Calculated properties

| Formula | Symmetry | Functional | Result |
|---|---|---|---|
| K1 S1 Sb1 Se1 | No. 5 | r2SCAN+rVV10 shifted to the HSE06 gap | refractive index n along [010] at λ = 589 nm 2.49; refractive index n for 589 nm light polarised nearly normal to the b–c plane 2.79; principal index of refraction at λ = 589 nm with vibration direction 8° from c 3.35 |
| K1 Na3 O5 W1 | No. 12 | r²SCAN | average Bader volume of K 19.1 Å^3; average Bader volume of Na 8.6 Å^3; average Bader volume of W 10.4 Å^3; average Bader volume of O 18.1 Å^3 |
| Ba1 Cu2 S4 Zr1 | No. 23 | r²SCAN | average QTAIM charge of Ba 1.54 e; average QTAIM charge of Cu 0.39 e; average QTAIM charge of Zr 2.08 e; average QTAIM charge of S -1.10 e |
| Ni1 O4 Sn1 Zn1 | No. 74 | r2SCAN+U | B/G 2.40; longitudinal wave speed cL 6.40 km s⁻¹; transverse wave speed cT 3.31 km s⁻¹; mean acoustic wave velocity 3.71 km s⁻¹; θD 491 K; amorphous limit of the lattice thermal conductivity 1.4 W/(m·K) |
| ordered Na1.5Li0.5CO3 | No. 12 | HSE06 | computed Eg (direct) 6.33 eV; computed Eg^SOC 6.29 eV |
| O8 P2 Ta1 | No. 62 | r²SCAN | average volume per atom 13.7 Å^3/atom |
| La3YIn2 | Pmc21 | r²SCAN | interband part of Im ε(ω) at a photon energy of 0.5 eV 56; interband part of Im ε(ω) at a photon energy of 0.75 eV 52; interband part of Im ε(ω) at a photon energy of 1 eV 41; interband part of Im ε(ω) at a photon energy of 1.25 eV 32; interband part of Im ε(ω) at a photon energy of 1.5 eV 31; interband part of Im ε(ω) at a photon energy of 2 eV 21 |
| Cu1 O6 Ru2 | No. 136 | r²SCAN | Curie temperature TC 270 K; T_ord (mean field) 459 K; TCW -470 K |
| Au2 Ga1 Nb1 | No. 123 | r²SCAN | interband part of Im ε(ω) at a photon energy of 3 eV 13; interband part of Im ε(ω) at a photon energy of 5 eV 9.1 |
| Eu2Zn(BO3)2 | C2/m | r2SCAN shifted to the HSE06 gap | computed onset energy in excess of the band gap Eg 0.28 eV; direct-transition absorption onset at α = 10 × 10⁴ cm⁻¹ 3.24 eV; direct-transition absorption coefficient α(589 nm) 0.00 per μm; limiting efficiency of a 0.5-micrometre-thick solar cell based on the direct absorption spectrum 8.4 % |
| Bi2 S9 Y4 | No. 165 | r2SCAN+rVV10 | computed lowest direct energy gap with spin–orbit effects 1.79 eV |
| Ag1 Cl4 Na1 Zn1 | No. 74 | r²SCAN | energy separation ΔE to the next valence band 0.00 eV |
| Zr4FeRh | P4/mcc | r²SCAN | EFG tensor eigenvalue Vzz for Zr 8.60 ×10²¹ V/m²; Zr quadrupolar asymmetry parameter ηQ 0.83; Zr quadrupolar coupling constant CQ (absolute value) 36.6 MHz; maximum zirconium nuclear quadrupole resonance (NQR) frequency 9.96 MHz; EFG tensor eigenvalue Vzz for Fe -3.64 ×10²¹ V/m²; Fe quadrupolar asymmetry parameter ηQ 0.00 |
| LuRhAl | Pnma | r²SCAN | small-sphere absorption in water over the 400–700 nm range 16 μm²/μm³; small-sphere absorption in water over the 700–1350 nm range 4.7 μm²/μm³ |
| Au1 Ba12 Pd5 | No. 12 | r2SCAN+rVV10 | average QTAIM charge of Ba 0.81 e; average QTAIM charge of Pd -1.63 e; average QTAIM charge of Au -1.57 e |
| RbYTe2 | P63/mmc | r2SCAN+rVV10 shifted to the HSE06 gap | refractive index extrapolated to infinite wavelength 2.44; clamped-ion dielectric permittivity ε(∞) 5.96; n(589 nm) 2.71; long-wavelength refractive-index anisotropy 0.123; birefringence at a wavelength of 589 nm 0.212; direct-transition absorption onset at α = 1 × 10⁴ cm⁻¹ 2.94 eV |